We ran r2SCAN+rVV10 on a surface Si atom (bonded to O and 2 C, and to O of the adsorbate; 1.2 Å below the adsorbate-free surface's top heavy atom) beside reacted HCOOH (turned into C2H5O2 (with CH3 from the slab, on Si)) on amorphous SiO2 with 2.1 OSiMe3 and 2.1 OH per nm² (coverage 0.69 per nm²) (remark: one small patch, and a learned potential made the glass; the surface is metastable, as it has a lower form; other products may be lower) and found that its bond length Si-O is 1.65 Å, its shortest bond length Si-C is 1.84 Å, its longest bond length Si-C is 1.85 Å and its bond length Si-O (to the adsorbate) is 1.64 Å. We ran r2SCAN+rVV10 on a surface Si atom (bonded to O and 2 Si, and to C of the adsorbate; 1.4 Å below the adsorbate-free surface's top heavy atom) beside reacted C2H4 (inserted into a surface Si-Si bond) on Si(100)(2×1) with 0.5 ML OH and 0.5 ML H paired on each dimer, with OH confined to one side of the row (adsorbate coverage of 0.85 per nm²) (remark: other products may be lower) and found that its bond length Si-O is 1.67 Å, its shortest bond length Si-Si is 2.35 Å, its longest bond length Si-Si is 2.37 Å and its bond length Si-C (to the adsorbate) is 1.90 Å.